1. YFe₂Ge₂ (I4/mmm): SevenNet-0 (machine-learned potential) volume 16 A^3/atom
2. Ti2PtAl3 (Cmmm): PBEsol volume 15 A^3/atom